Computed values

Ga7P2Bi3Sb2 in R3m / PET-MAD-S 1.6 (machine-learned potential) / incompressibility: 50 GPa